DFT results

crystal; symmetry; method; result
intermetallic CrMnAu2; I-4m2, No. 119; r²SCAN; "site moments (Cr) -3.70 μB; site moments (Mn) 4.09 μB"
zinc nickel vanadium oxide (ZnNiVO4); Imma, No. 74; r²SCAN+U; "site moments (Ni) 1.66 μB; site moments (V) 0.85 μB"